Compound & Symmetry & System & Functional & Remark & Result \\
\hline
In2Ga2SbP3 & Cmm2 & - & DFT (r2SCAN) & - & V/N 25 Å3/atom \\
trigonal ordered W₀.₅Mo₀.₅Se₀.₅Te₁.₅ & P3m1 & niobium on the tungsten site (Nb_W), substituted fraction x = 1/4 & rev-vdW-DF2 & - & lattice parameter along the a axis 3.491 Å; lattice constant c 13.81 Å; average distance from the dopant site to its 6 nearest neighbors 2.782 Å; per-atom volume change ΔV/V0 0.713 % \\
AlBAs2 & P-4m2 & - & DFT (PBE) & - & V/N 19 Å3/atom \\
(100)-oriented orthorhombic ordered Ga₀.₄Al₀.₆Sb surface & Imm2 & t_film = 6.5 Å & SCAN & doubtful: it includes the strain energy of another functional's geometry & E_surf 0.7 J/m^2 \\
Si3GeO8 & C2 & - & DFT (PBEsol) & - & hole effective mass mh* harmonically averaged over directions 2.342 m_e \\
Ti2SiGe & Pmmm & neutral Ti vacancy (site 2 of 2), under -1.2% of biaxial strain in the (100) plane (on the ordered crystal's own axes), 32-atom cell, from the pure elements & DFT (r2SCAN) & doubtful: it includes the strain energy of another functional's geometry & E_f 1.9 eV \\
monoclinic LuTaS₂Se₂ & Pm & two-dimensional crystal, 1 monolayer & DFT (LDA) & - & work function 5.9 eV \\
BaSrTiSnO6 & F-43m & La substituting for Ba, 1 in 4 & DFT (PBEsol) & doubtful: it includes the strain energy of another functional's geometry & energy of substitution -0.5 eV \\
rhombohedral NaSbSSe & R3m & neutral interstitial hydrogen atom (Hᵢ), periodic cell with 28 atoms & DFT (PBE) & doubtful & total spin magnetic moment of the cell 0.245 μ_B; maximum site-projected spin moment 0.013 μ_B \\
YTeF & P4/nmm & (100) surface, 12.2 Å film & PBE0@PBE & - & ionisation energy 5.3 eV \\
(112̄0)-oriented trigonal Al₃P₂As surface & P3m1 & t_film = 9.8 Å & DFT (PBEsol) & - & E_surf 0.9 J/m^2 \\
hexagonal LuH₃O₃ & P6₃ & strontium on the lutetium site (Sr_Lu), substituted fraction x = 1/4 & DFT (r2SCAN) & - & total spin magnetic moment of the cell 0.960 μ_B; maximum site-projected spin moment 0.083 μ_B \\
(112̄0)-oriented trigonal AuCuSn₂ surface & P3̄m1 & t_film = 8.5 Å & RPBE & - & electronic DOS in a window of about ±0.2 eV centered on the Fermi energy 0.428 states/eV per atom \\
Sn3SiGe4 & P3m1 & - & DFT (PBE) & - & lattice parameter along the a axis 4.286 Å; lattice constant c 14.05 Å \\
(101̄0)-oriented trigonal Ti₃Ta₃Ru₄Cu₂ surface & P3̄m1 & t_film = 7.6 Å & DFT (r2SCAN) & - & work function 4.0 eV \\
orthorhombic Ti₃Co₂NiSi₃ & Amm2 & - & vdW-DF-cx & doubtful: it includes the strain energy of another functional's geometry & formation energy -0.8 eV per atom \\